First-principles data

- PtTe2, sheet: PET-OMAD-S (machine-learned potential) average in-plane Young's modulus of the sheet 44.85 N/m
- Zr4N4Cl3Br, nanosheet: PET-MAD-S 1.6 (machine-learned potential) average in-plane Young's modulus of the sheet 134.0 N/m
- HfSeTe, nanosheet: PBE average in-plane Young's modulus of the sheet 54.43 N/m
- tungsten(IV) sulfide, nanosheet: PET-MAD-S 1.6 (machine-learned potential) average in-plane Young's modulus of the sheet 103.1 N/m